Cd4Te3Se (P-43m) by PET-OMAD-S (machine-learned potential) -> volume per atom 32.7 Å^3/atom